Computed values

compound; symmetry; system; functional; remark; formation energy [eV]
Mo₂SSe₂Te; P3m1; neutral Fᵢ, pure-element reservoirs, 24-atom supercell; r2SCAN+D3(BJ); -; -0.34
Hf₄SiCN₂; C2/m; neutral Si_N, pure-element reservoirs, 24-atom supercell; revPBE; doubtful: it includes the strain energy of another functional's geometry; 3.53